Computed values

tetragonal tricadmium silicate (P4/nmm) | r²SCAN | volume: 12.9 Å³ per atom
tetragonal TlTb4Se3 (I4/mmm) | r2SCAN+rVV10 | volume: 25.2 Å³ per atom
monoclinic In5As3Se3 (Cm) | r²SCAN | volume: 29.5 Å³ per atom
PbSn4Te5 (I4/mmm) | r2SCAN+rVV10 | volume: 32.5 Å³ per atom
AgCuZnGeTe4 (I-4) | r2SCAN+rVV10 | volume: 28.4 Å³ per atom
monoclinic Hf16Ti16C32N (Cm), NM calculation | r²SCAN | volume: 11.3 Å³ per atom
tetragonal Zn2AuAlS4 (I-42m) | PBEsol | volume: 19.8 Å³ per atom
triclinic SrTi7Ta8C16 (P-1) | PBEsol | volume: 10.9 Å³ per atom
tetragonal GaGe2Bi (I-42d) | r2SCAN+rVV10 | volume: 27.1 Å³ per atom
cubic YHf3BN3 (Pm-3m) | r²SCAN | volume: 12.8 Å³ per atom
tetragonal Ni2PtGa (P4/mmm) | r²SCAN | volume: 12.5 Å³ per atom
triclinic Ag24FeSb7O32 (P1) | HSEsol | volume: 13.4 Å³ per atom
cubic Ca6GeO8 (Fm-3m) | HSE06 | volume: 13.8 Å³ per atom
tetragonal HfMoN (P4/nmm) | r²SCAN | volume: 13.1 Å³ per atom
monoclinic Hg2Ge2As3P (C2) | r2SCAN+rVV10 | volume: 24.3 Å³ per atom
triclinic Ga7Ti8IrF48 (P-1) | r2SCAN+U | volume: 12.5 Å³ per atom
In5AsP4 (I-4) | r2SCAN+rVV10 | volume: 26.0 Å³ per atom
KC4O3N2H4I (P21/c) | r²SCAN | volume: 14.5 Å³ per atom
tetragonal YPd8Cu4 (I4/mmm) | r²SCAN | volume: 14.9 Å³ per atom
BaSnO2 (C2/c) | r²SCAN | volume: 19.2 Å³ per atom
orthorhombic Ti3C2N (Immm) | r²SCAN | volume: 9.9 Å³ per atom
trigonal Ti3TcZn2 (P-3m1) | r²SCAN | volume: 15.1 Å³ per atom
melilite-type Ba2FeGe2O7 | r²SCAN | volume: 16.5 Å³ per atom
double perovskite Sr2LaBiO6 | HSE06 | volume: 15.8 Å³ per atom